## Ag12AuV11F72 [P2/m, monoclinic]
DFT (r2SCAN) results
formation energy: -2.44 eV/atom

## Mn4MoN5 [P6_3/mmc, hexagonal]
DFT (r2SCAN) results
density: 6.75 g/cm³
energy above competing phases: 8 meV/atom
cohesive energy: 4.85 eV/atom
states at Fermi level: 0.24 per eV per atom

## Sr2InAlO5 [Ima2, orthorhombic]
hybrid DFT (HSE06) results
computed least direct gap: 3.39 eV

## MnNi2(1 1 0) slab [Immm, orthorhombic]
DFT (r2SCAN) results
surface energy: 1.95 J/m2

## K3Rh9In3Sn8 [R-3m, rhombohedral], ISPIN = 1
r2SCAN+rVV10 results
formation energy: -0.41 eV/atom

## Ag6BiO8(CO3) [Cc, monoclinic]
DFT (r2SCAN) results
remark: the magnetic order is undecided
magnetic moment: 0.03 μB/atom

## Ni3Pt3GeSi2 [P-62m, hexagonal]
DFT (r2SCAN) results
density: 12.72 g/cm³
energy above competing phases: 55 meV/atom
cohesive energy: 5.42 eV/atom
states at Fermi level: 0.22 per eV per atom

## Cs4LiAg3Te2S2 [P2]
HSE06+D3 results
volume: 29.1 Å³/atom

## wadeite-type Rb2SnSi3O9
DFT (r2SCAN) results
density: 4.02 g/cm³
energy above competing phases: -50 meV/atom
cohesive energy: 5.64 eV/atom

## Zr3Ni6Al2(1 1 0) slab [Im-3m, cubic], ISPIN = 1
DFT (r2SCAN) results
surface energy: 2.07 J/m2

## Hf16Ni31InAl16 [I-43m, cubic]
DFT (r2SCAN) results
formation energy: -0.60 eV/atom

## Ti8CdB14Sb [Pmn2_1, orthorhombic]
DFT (r2SCAN) results
magnetic moment: 0.00 μB/atom

## LiCu3AlSbO6(0 1 0) slab [C2, monoclinic]
DFT (r2SCAN) results
remark: may be polar
surface energy: 1.11 J/m2

## Tm6Ta5C11 [C2/m, monoclinic], single oxygen impurity atom
DFT (r2SCAN) results
heat of solution of O on C's site: -7.16 eV
heat of solution of O on C's site at saturation: -0.33 eV
change of volume by one atom of O on C's site: 0.2 Å³

## Hf8CdAl2PbN5 [P3m1, trigonal]
DFT (PBEsol) results
volume: 15.4 Å³/atom

## LuPd2Sn [Fm-3m]
DFT (r2SCAN) results
density: 11.36 g/cm³
energy above competing phases: -42 meV/atom
cohesive energy: 4.84 eV/atom
states at Fermi level: 0.40 per eV per atom